{"compound": "t-phase HfO2 (space group P42/nmc) with 6.25 cation% Y and 6.25 cation% Ta", "system": "stress-free, one quasi-random Hf28Y2Ta2O64 cell", "method": "DFT-HSE06", "remark": "not checked against measurements; the tetragonal cell is distorted, and is tetragonal only on average", "short lattice constant of the pseudocubic cell [angstrom]": 5.080, "intermediate pseudocubic lattice parameter [angstrom]": 5.086, "long-axis lattice parameter of the pseudocubic cell [angstrom]": 5.206}
{"compound": "tetragonal (P42/nmc) HfO2 with Ba on 3.12% of the cation sites and compensating vacancies on 1.56% of the O sites", "system": "clamped to the polar phase's (111) plane at +1% biaxial strain, in its own lowest orientation, one quasi-random Hf31BaO63 cell", "method": "DFT-PBEsol", "remark": "not checked against measurements; the tetragonal cell is distorted, and is tetragonal only on average", "short lattice constant of the pseudocubic cell [angstrom]": 5.106, "intermediate pseudocubic lattice parameter [angstrom]": 5.111, "long-axis lattice parameter of the pseudocubic cell [angstrom]": 5.132}